vdW-DF2 gives W4SO7 (space group R3) an atomic volume of 12.8 Å3/atom.